Calculated properties

Cu₂InGaO₄ [C2/m] by DFT (r2SCAN) => ΔE_f -1.4 eV/atom